Cu2GaAlSe2S2 in No. 5, N substituting for S | r²SCAN with HSE06 band edges (remark: further charges may be stable) | ZPL (e⁻ capture at q = 0): 1.71 eV | relaxation energy E_rel (electron capture, initial charge 0): 0.12 eV | Eem (radiative e⁻ capture, initial charge 0): 1.58 eV | FWHM at 300 K of the luminescence from electron capture by a centre of charge 0: 0.19 eV